{"compound": "Cu₄Na₃S₄", "space_group": "#12", "method": "r2SCAN+rVV10", "enthalpy of formation [eV/atom]": -0.75}
{"compound": "ZrPbS₃", "space_group": "#62", "system": "gap: HSE06, wavelength: 589, thickness: 500", "method": "an independent-particle absorption spectrum (r2SCAN, shifted to HSE06's gap)", "calculated energy of the absorption threshold above the fundamental gap [eV]": 0.40, "refractive index at a wavelength of 589 nm": 3.87, "birefringence at 589 nm": 0.080}
{"compound": "Cu3SbS4", "space_group": "P-43m", "system": "temperature: 300, bands: hse06, doping: 19", "method": "Boltzmann transport with scattering in proportion to the density of states (r2SCAN's bands fitted to HSE06's, with spin-orbit coupling)", "S (ne = 10¹⁹ cm⁻³, T = 300 K, τ⁻¹ ∝ DOS) [uV/K]": -184, "p-type Seebeck coefficient S (10¹⁹ cm⁻³, 300 K, DOS-proportional scattering) [uV/K]": 309}
{"compound": "HgPbCaF₆", "space_group": "#156", "method": "DFT-r2SCAN", "remark": "without LO-TO splitting", "highest phonon wavenumber at q = 0 (without LO–TO splitting) [1/cm]": 377}